Calculated properties

Formula	Space group	System	Theory	Remark	Formation energy [eV/atom]	measured
AuCaZn3	Cmcm	-	PBEsol	-	-0.36	-
CoFe2Mn2	R3m	-	r2SCAN	-	0.59	-
AlAuTi	F-43m	-	WC	doubtful: it includes the strain energy of another functional's geometry	-0.46	-
Hf2SSe3	P21/m	sheet, 1 layer	rVV10	-	-1.28	-
AgCo2	P-3m1	-	SevenNet-0 (machine-learned potential)	-	0.20	-
WMoS2Se2	Pmc21	-	vdW-DF3-opt2	doubtful: it includes the strain energy of another functional's geometry	-0.84	-
Ag2PdPtRh2	C2/m	-	BEEF-vdW	-	0.11	-
SrCO3	Ama2	-	MACE-MPA-0 (machine-learned potential)	-	-2.42	SrCO3 (Pnma): formation enthalpy = -1220.1 kJ/mol (298 K)
Re3Ru	Imm2	-	PBEsol	-	-0.06	-
Al4As5In4PSb2	P1	-	PBEsol	-	-0.24	-
Nb8Ir	I4/mmm	-	MACE-MPA-0 (machine-learned potential)	-	-0.17	-
InPd6Sb	P-6m2	-	PBEsol	-	-0.44	-